Ge3Y (space group I4/mmm, No. 139), same cell size and shape as YSi3
functional: MACE-MPA-0 (machine-learned potential)
arithmetic mean of the Voigt and Reuss shear moduli: 52.95 GPa
Young's modulus (Voigt–Reuss–Hill average): 143.4 GPa
elastic constant C11: 227.7 GPa
elastic constant C12: 114.0 GPa
elastic constant C13: 135.8 GPa
elastic constant C33: 257.7 GPa

Y3CuO6 (space group P-1)
functional: r²SCAN
arithmetic mean of the Voigt and Reuss shear moduli: 68.35 GPa
Young's modulus (Voigt–Reuss–Hill average): 178.2 GPa
ν_VRH: 0.304
polycrystalline longitudinal elastic wave velocity v_l: 6.638 km s⁻¹
transverse sound velocity v_t of the polycrystalline aggregate: 3.525 km s⁻¹

Ba2PdSe (space group R-3m, No. 166)
functional: GGA-PBEsol
arithmetic mean of the Voigt and Reuss shear moduli: 18.14 GPa
Young's modulus (Voigt–Reuss–Hill average): 46.56 GPa
elastic constant C11: 58.11 GPa
elastic constant C12: 20.55 GPa
elastic constant C13: 27.55 GPa

BiS3Sc4 (space group Pmmm, No. 47)
functional: MACE-MPA-0 (machine-learned potential)
arithmetic mean of the Voigt and Reuss shear moduli: 41.30 GPa
Young's modulus (Voigt–Reuss–Hill average): 105.0 GPa
ν_VRH: 0.272
polycrystalline longitudinal elastic wave velocity v_l: 5.139 km s⁻¹
transverse sound velocity v_t of the polycrystalline aggregate: 2.878 km s⁻¹
Debye temperature (elastic): 350.2 K

Rh8V (space group I4/mmm, No. 139)
functional: GFN1-xTB (tight binding)
arithmetic mean of the Voigt and Reuss shear moduli: 106.1 GPa
Young's modulus (Voigt–Reuss–Hill average): 268.4 GPa
elastic constant C11: 331.8 GPa
elastic constant C12: 98.64 GPa
elastic constant C13: 137.4 GPa
elastic constant C33: 303.3 GPa

CoPt4 (space group I4/mmm)
functional: MACE-MPA-0 (machine-learned potential)
arithmetic mean of the Voigt and Reuss shear moduli: 78.37 GPa
Young's modulus (Voigt–Reuss–Hill average): 213.5 GPa
elastic constant C11: 411.9 GPa
elastic constant C12: 156.6 GPa
elastic constant C13: 215.0 GPa
elastic constant C33: 323.6 GPa

AgBi2FS3 (space group P21/m, No. 11)
functional: PET-MAD-S 1.6 (machine-learned potential)
arithmetic mean of the Voigt and Reuss shear moduli: 12.57 GPa
Young's modulus (Voigt–Reuss–Hill average): 33.98 GPa
ν_VRH: 0.352
polycrystalline longitudinal elastic wave velocity v_l: 2.817 km s⁻¹
transverse sound velocity v_t of the polycrystalline aggregate: 1.347 km s⁻¹
Debye temperature (elastic): 161.1 K

B2GaP2Sb (space group P3m1, No. 156)
functional: GGA-PBEsol
arithmetic mean of the Voigt and Reuss shear moduli: 79.63 GPa
Young's modulus (Voigt–Reuss–Hill average): 191.9 GPa
elastic constant C11: 214.0 GPa
elastic constant C12: 54.88 GPa
elastic constant C13: 44.28 GPa
elastic constant C33: 262.0 GPa

Ge2Pd4Si2Ti2Zr (space group Immm, No. 71)
functional: PET-OMat-S (machine-learned potential)
arithmetic mean of the Voigt and Reuss shear moduli: 62.55 GPa
Young's modulus (Voigt–Reuss–Hill average): 165.3 GPa
ν_VRH: 0.321
polycrystalline longitudinal elastic wave velocity v_l: 5.548 km s⁻¹
transverse sound velocity v_t of the polycrystalline aggregate: 2.846 km s⁻¹
Debye temperature (elastic): 377.3 K

Ba2MnO6U (space group Fm-3m, No. 225)
functional: PET-OMat-S (machine-learned potential)
remark: doubtful: the cell is unstable against strain in DFT
arithmetic mean of the Voigt and Reuss shear moduli: 52.11 GPa
Young's modulus (Voigt–Reuss–Hill average): 133.0 GPa
elastic constant C11: 158.7 GPa
elastic constant C12: 69.44 GPa
elastic constant C44: 57.79 GPa
ν_VRH: 0.277

BeCd6Se7 (space group R3)
functional: PET-OMAD-S+D3(BJ) (machine-learned potential)
arithmetic mean of the Voigt and Reuss shear moduli: 17.33 GPa
Young's modulus (Voigt–Reuss–Hill average): 47.32 GPa
elastic constant C11: 86.34 GPa
elastic constant C12: 46.30 GPa
elastic constant C13: 42.13 GPa
elastic constant C33: 94.02 GPa

In3N7Sc4 (space group I4mm, No. 107)
functional: PET-OMat-S+D3(BJ) (machine-learned potential)
arithmetic mean of the Voigt and Reuss shear moduli: 121.9 GPa
Young's modulus (Voigt–Reuss–Hill average): 300.4 GPa
elastic constant C11: 373.4 GPa
elastic constant C12: 76.01 GPa
elastic constant C13: 119.6 GPa
elastic constant C33: 308.4 GPa

C3H3ClN2O3 (space group P21/m, No. 11)
functional: r²SCAN+D3(BJ)
arithmetic mean of the Voigt and Reuss shear moduli: 5.33 GPa
Young's modulus (Voigt–Reuss–Hill average): 13.82 GPa
ν_VRH: 0.296

Hf3Pd4Si4 (space group Immm, No. 71)
functional: MACE-MPA-0 (machine-learned potential)
arithmetic mean of the Voigt and Reuss shear moduli: 78.02 GPa
Young's modulus (Voigt–Reuss–Hill average): 203.6 GPa
ν_VRH: 0.305
polycrystalline longitudinal elastic wave velocity v_l: 5.241 km s⁻¹
transverse sound velocity v_t of the polycrystalline aggregate: 2.776 km s⁻¹
Debye temperature (elastic): 366.5 K

Ag5Pd4 (space group Immm, No. 71)
functional: MACE-MPA-0 (machine-learned potential)
arithmetic mean of the Voigt and Reuss shear moduli: 39.47 GPa
Young's modulus (Voigt–Reuss–Hill average): 105.8 GPa
ν_VRH: 0.340
polycrystalline longitudinal elastic wave velocity v_l: 3.915 km s⁻¹
transverse sound velocity v_t of the polycrystalline aggregate: 1.927 km s⁻¹
Debye temperature (elastic): 251.8 K

InGa2B2P5 (space group R3m)
functional: MACE-MPA-0 (machine-learned potential)
arithmetic mean of the Voigt and Reuss shear moduli: 34.86 GPa
Young's modulus (Voigt–Reuss–Hill average): 91.93 GPa
elastic constant C11: 121.2 GPa
elastic constant C12: 55.67 GPa
elastic constant C13: 58.53 GPa
elastic constant C33: 187.4 GPa